At the binary-encounter-Bethe (BEB) theory on Hartree-Fock orbitals with an ωB97M-V threshold level, gaseous SiMe2(NEt2) (name: (diethylamido)dimethylsilicon) (remark: this method missed its lab check) shows a σ_max (total electron-impact ionization) of 22.1 Å².
According to binary-encounter-Bethe (BEB) theory on G0W0 levels//ωB97X-D3(BJ), gaseous W(NMe2) (name: (dimethylamido)tungsten) (remark: not checked against measurements) has a σ_max (total electron-impact ionization) of 16.5 Å² and a position of the maximum in the electron ionisation cross-section of 62 eV.
According to binary-encounter-Bethe (BEB) theory on G0W0 levels//ωB97X-D3(BJ), gaseous IrOBr3 (name: tribromooxoiridium) (remark: not checked against measurements) has a σ_max (total electron-impact ionization) of 19.4 Å² and a position of the maximum in the electron ionisation cross-section of 68 eV.
According to binary-encounter-Bethe (BEB) theory on Hartree-Fock orbitals with an ωB97M-V threshold, gaseous In(NHMe)3 (name: tris(methylamido)indium) (remark: this method missed its lab check) has a σ_max (total electron-impact ionization) of 20.1 Å².
At the binary-encounter-Bethe (BEB) theory on G0W0 levels//ωB97X-D3(BJ) level, gaseous FeCp(SiH3)(CO)2 (name: dicarbonyl(cyclopentadienyl)(silyl)iron) (remark: not checked against measurements) shows a σ_max (total electron-impact ionization) of 25.3 Å² and a position of the maximum in the electron ionisation cross-section of 83 eV.
At the binary-encounter-Bethe (BEB) theory on G0W0 levels//ωB97X-D3(BJ) level, gaseous Htriaz (name: 1,3-diisopropyltriazene) (remark: this method missed its lab check) shows a σ_max (total electron-impact ionization) of 24.0 Å².
At the binary-encounter-Bethe (BEB) theory on G0W0 levels//ωB97X-D3(BJ) level, gaseous MoF3Cl (name: chlorotrifluoromolybdenum) (remark: not checked against measurements) shows a σ_max (total electron-impact ionization) of 11.1 Å² and a position of the maximum in the electron ionisation cross-section of 94 eV.
According to binary-encounter-Bethe (BEB) theory on G0W0 levels//ωB97X-D3(BJ), gaseous Zr(NMe2)3(O2CH) (name: tris(dimethylamido)(formato)zirconium) (remark: not checked against measurements) has a σ_max (total electron-impact ionization) of 36.5 Å² and a position of the maximum in the electron ionisation cross-section of 76 eV.
According to binary-encounter-Bethe (BEB) theory on G0W0 levels//ωB97X-D3(BJ), gaseous SnCl2(C2H4) (name: dichloro(ethylene)tin) (remark: this method missed its lab check) has a σ_max (total electron-impact ionization) of 17.0 Å².
According to binary-encounter-Bethe (BEB) theory on G0W0 levels//ωB97X-D3(BJ), gaseous Hf(NMe2)3(OH) (name: tris(dimethylamido)(hydroxo)hafnium) (remark: not checked against measurements) has a σ_max (total electron-impact ionization) of 33.7 Å² and a position of the maximum in the electron ionisation cross-section of 74 eV.
At the binary-encounter-Bethe (BEB) theory on G0W0 levels//ωB97X-D3(BJ) level, gaseous CH2SH (name: sulfanylmethyl radical) (remark: this method missed its lab check) shows a σ_max (total electron-impact ionization) of 7.22 Å².
According to binary-encounter-Bethe (BEB) theory on G0W0 levels//ωB97X-D3(BJ), gaseous Nb(iPr)F4 (name: tetrafluoro(isopropyl)niobium) (remark: not checked against measurements) has a σ_max (total electron-impact ionization) of 16.9 Å² and a position of the maximum in the electron ionisation cross-section of 94 eV.
According to binary-encounter-Bethe (BEB) theory on G0W0 levels//ωB97X-D3(BJ), gaseous NiH(dmamp) (name: (1-dimethylamino-2-methyl-2-propoxo)hydridonickel) (remark: not checked against measurements) has a σ_max (total electron-impact ionization) of 24.2 Å² and a position of the maximum in the electron ionisation cross-section of 86 eV.
According to binary-encounter-Bethe (BEB) theory on G0W0 levels//ωB97X-D3(BJ), gaseous SbFBr (name: bromofluoroantimony) (remark: this method missed its lab check) has a σ_max (total electron-impact ionization) of 9.61 Å².
According to binary-encounter-Bethe (BEB) theory on Hartree-Fock orbitals with an ωB97M-V threshold, gaseous SbMe2(NCO) (name: (isocyanato)dimethylantimony) (remark: this method missed its lab check) has a σ_max (total electron-impact ionization) of 13.8 Å².
According to binary-encounter-Bethe (BEB) theory on G0W0 levels//ωB97X-D3(BJ), gaseous Bi(OMe) (name: methoxobismuth) (remark: this method missed its lab check) has a σ_max (total electron-impact ionization) of 10.0 Å².
According to binary-encounter-Bethe (BEB) theory on G0W0 levels//ωB97X-D3(BJ), gaseous H2Se (name: hydrogen selenide) (remark: this method missed its lab check) has a σ_max (total electron-impact ionization) of 5.34 Å².
At the binary-encounter-Bethe (BEB) theory on G0W0 levels//ωB97X-D3(BJ) level, gaseous NbEtF4 (name: ethyltetrafluoroniobium) (remark: not checked against measurements) shows a σ_max (total electron-impact ionization) of 14.2 Å² and a position of the maximum in the electron ionisation cross-section of 98 eV.
At the binary-encounter-Bethe (BEB) theory on Hartree-Fock orbitals with an ωB97M-V threshold level, gaseous V(NtBu)I3 (name: (tert-butylimido)triiodovanadium) (remark: not checked against measurements; its ionization threshold is unsure) shows a σ_max (total electron-impact ionization) of 29.5 Å² and a position of the maximum in the electron ionisation cross-section of 66 eV.
At the binary-encounter-Bethe (BEB) theory on Hartree-Fock orbitals with an ωB97M-V threshold level, gaseous SnMeCl2 (name: dichloro(methyl)tin) (remark: this method missed its lab check) shows a σ_max (total electron-impact ionization) of 12.9 Å².
According to binary-encounter-Bethe (BEB) theory on Hartree-Fock orbitals with an ωB97M-V threshold, gaseous SnF4(CO) (name: carbonyltetrafluorotin) (remark: this method missed its lab check) has a σ_max (total electron-impact ionization) of 8.66 Å².
According to binary-encounter-Bethe (BEB) theory on Hartree-Fock orbitals with an ωB97M-V threshold, gaseous Si(CH2Ph)(OMe)3 (name: (benzyl)trimethoxysilane) (remark: this method missed its lab check) has a σ_max (total electron-impact ionization) of 29.5 Å².
At the binary-encounter-Bethe (BEB) theory on G0W0 levels//ωB97X-D3(BJ) level, gaseous SiMe3(nPr) (name: trimethyl(propyl)silane) (remark: this method missed its lab check) shows a σ_max (total electron-impact ionization) of 22.3 Å².
According to binary-encounter-Bethe (BEB) theory on Hartree-Fock orbitals with an ωB97M-V threshold, gaseous PEt3 (name: triethylphosphine) (remark: this method missed its lab check) has a σ_max (total electron-impact ionization) of 20.2 Å².
At the binary-encounter-Bethe (BEB) theory on Hartree-Fock orbitals with an ωB97M-V threshold level, gaseous ZnCl2(NH3) (name: amminedichlorozinc) (remark: this method missed its lab check) shows a σ_max (total electron-impact ionization) of 12.1 Å².
According to binary-encounter-Bethe (BEB) theory on G0W0 levels//ωB97X-D3(BJ), gaseous Pt(C2H4)(CO)3 (name: tricarbonyl(ethylene)platinum) (remark: not checked against measurements) has a σ_max (total electron-impact ionization) of 21.5 Å² and a position of the maximum in the electron ionisation cross-section of 82 eV.
According to binary-encounter-Bethe (BEB) theory on G0W0 levels//ωB97X-D3(BJ), gaseous Mo(acac) (name: (acetylacetonato)molybdenum) (remark: not checked against measurements; a ground state's spin is unsure) has a σ_max (total electron-impact ionization) of 22.9 Å² and a position of the maximum in the electron ionisation cross-section of 74 eV.
According to binary-encounter-Bethe (BEB) theory on Hartree-Fock orbitals with an ωB97M-V threshold, gaseous Zr(SiH3)(NMe2)3 (name: tris(dimethylamido)(silyl)zirconium) (remark: not checked against measurements) has a σ_max (total electron-impact ionization) of 31.7 Å² and a position of the maximum in the electron ionisation cross-section of 72 eV.
According to binary-encounter-Bethe (BEB) theory on G0W0 levels//ωB97X-D3(BJ), gaseous Hdmae (name: 2-dimethylaminoethanol) (remark: this method missed its lab check) has a σ_max (total electron-impact ionization) of 15.8 Å².
According to binary-encounter-Bethe (BEB) theory on G0W0 levels//ωB97X-D3(BJ), gaseous Hf(SiH3)(NMe2)3 (name: tris(dimethylamido)(silyl)hafnium) (remark: not checked against measurements) has a σ_max (total electron-impact ionization) of 36.2 Å² and a position of the maximum in the electron ionisation cross-section of 69 eV.
According to binary-encounter-Bethe (BEB) theory on G0W0 levels//ωB97X-D3(BJ), gaseous AlMe2 (name: dimethylaluminium) (remark: this method missed its lab check) has a σ_max (total electron-impact ionization) of 10.4 Å².
According to binary-encounter-Bethe (BEB) theory on G0W0 levels//ωB97X-D3(BJ), gaseous GeMe2(SiH3) (name: dimethyl(silyl)germanium) (remark: this method missed its lab check) has a σ_max (total electron-impact ionization) of 15.5 Å².